First-principles data

1. Hf2Zr3N5 (No. 139), on the lattice of Hf2Ti3N5: DFT (LDA) (remark: doubtful) N(E) within ~0.2 eV of EF 0.261 states/eV per atom
2. AlWCP (P3m1): DFT (r2SCAN) N(E) within ~0.2 eV of EF 0.514 states/eV per atom, average electron speed at the Fermi level 5.966 10⁵ m/s